{"formula": "NiCoSi4", "sg": "P4/mmm", "xc": "PET-OMat-S (machine-learned potential)", "lowest optical phonon frequency at Γ (imaginary shown as negative) [cm^-1]": 160.6}
{"formula": "ordered MoS0.25SeTe0.75", "sg": "Pm", "xc": "DFT (LDA)", "calculated VBM–CBM gap [eV]": 0.6}
{"formula": "InS", "case": "freestanding sheet, in-plane εxx = εyy = +3%", "xc": "DFT-PBEsol", "electron affinity (EA) [eV]": 4.8}
{"formula": "GaIn2ScO6", "sg": "P-6m2", "xc": "DFT-PBE", "calculated lowest direct band-gap energy E_dir [eV]": 1.847}